According to DFT-PBEsol, the Ca-Mg-Co compound CaMg9Co2 [P6/mmm, No. 191] (-1.6% [1-100] uniaxial strain) has a lattice constant a of 8.692 angstrom, a lattice constant c of 3.984 angstrom, a ρ of 2.374 g cm⁻³, a ⟨dNN⟩ of 2.707 angstrom, a smallest first-neighbour distance of magnesium of 2.515 angstrom and a largest Mg–ligand distance in the first coordination shell of 3.254 angstrom. According to LDA (VWN), SiS2 [P63/mmc, No. 194] has an electronic density of states near the Fermi level (within about 0.2 eV) of 0.169 states/eV per atom. At the LAK level, TaVO5 [Pm] (remark: doubtful: it includes the strain energy of another functional's geometry) shows an E_f of -2.78 eV per atom. At the DFT-r2SCAN level, barium strontium lead oxide (BaSrPb2O6) [Pmma, No. 51] (Pmma-ordered, unlike-pair fraction 67%) shows a CBM effective mass of 0.45 m₀. At the DFT-PBE level, Sn3GeSi2N8 [Pm, No. 6] ((001) plane strained biaxially by -0.75%) shows a cell volume per atom of 13.8 Å^3/atom. At the DFT-PBEsol level, cesium thallium titanium hydride (CsTlTiH6) [P3m1, No. 156] shows a ρ of 4.917 g cm⁻³, a ⟨dNN⟩ of 1.968 angstrom, a lattice constant a of 5.405 angstrom, a lattice constant c of 5.221 angstrom and an avg. 1NN shell distance (H site) of 1.785 angstrom. According to PET-OMat-S (machine-learned potential), CrNb2CN2 [Immm] (+3.6% biaxial strain in the (001) plane) has a strain energy of 36.91 meV per atom and a mean in-plane stress σ∥ (positive = tensile) of 14.82 GPa. At the PET-OMat-S (machine-learned potential) level, Ru4Co [R-3m] (-2.4% biaxial strain in the (0001) plane) shows a strain energy of 31.87 meV per atom and a mean in-plane stress σ∥ (positive = tensile) of -17.18 GPa.